monoclinic ordered Hf$_{0.5}$Zr$_{0.5}$O$_{2}$ (Pc), hafnium-site zinc, polar orthorhombic phase, Hf and Zr in alternate (001) planes, charge -2
functional: r²SCAN
remark: such values missed their lab check, which had only other elements
initial-state Zr 3d binding-energy shift from the perfect crystal (one atom 3.3 Å from the defect's centre): -0.41 eV
initial-state Zr 3d binding-energy shift from the perfect crystal (one atom 3.4 Å from the defect's centre): -0.34 eV
initial-state Zr 3d binding-energy shift from the perfect crystal (one atom 3.5 Å from the defect's centre, the lower in value of 2 sorts there): -0.45 eV
initial-state Zr 3d binding-energy shift from the perfect crystal (one atom 3.5 Å from the defect's centre, the higher in value of 2 sorts there): -0.35 eV
initial-state Hf 4f binding-energy shift from the perfect crystal (one atom 3.6 Å from the defect's centre): -0.38 eV
initial-state Zr 3d binding-energy shift from the perfect crystal (one atom 3.6 Å from the defect's centre): -0.38 eV